First-principles data

Q: What does DFT-PBEsol give for neutral Cu on the Ni site (Cu_Ni) in Ba2NiCu (R3m, #160) (cell size N_atoms = 28)?
A: The electronic DOS in a window of about ±0.4 eV centered on the Fermi energy is 0.838 states/eV per atom.

Task: estimate the DFT-r2SCAN result for Sc2FeC2 (C2/m, #12).
Answer: electronic DOS in a window of about ±0.4 eV centered on the Fermi energy 0.492 states/eV per atom, spin polarisation near the Fermi level -17.36 % and largest local magnetic moment (spin contribution) 1.800 Bohr magnetons

Q: What does DFT-HSE06 give for HfPd3(0001) surface (R-3m, #166) (film 18.3 angstroms in thickness) (remark: doubtful)?
A: The vacuum work function is 4.80 eV.

Q: What does DFT-r2SCAN give for Se substituting for P (Se_P) in Mg2Si2PAs3 (C2, #5) (1 of 4 replaced)?
A: The energy of substitution is 0.68 eV.